According to DFT (PBEsol), B2Te5 in I4/m (remark: doubtful) has a static dielectric constant of 24.4. According to PET-OMAD-S (machine-learned potential), dhcp Al (at 6 GPa) (remark: without LO-TO splitting) has a highest Γ-point phonon frequency of 364 cm⁻¹.